At the r²SCAN on HSE06 geometries level, Ru on In's site in bixbyite In2O3 (Ia-3) (charge +1, spin 1, on the In site with 6 O at a mean 2.18 Å, about Ci symmetry, nucleus: In with 6 O at 2.12 to 2.30 Å, 3.34 Å from the atom with the most spin, mean of 2 alike) shows a quadrupole coupling eQVzz/h of ¹¹⁵In of 162 MHz and a net spin on the atom (in its Voronoi cell) of 0.010 electrons.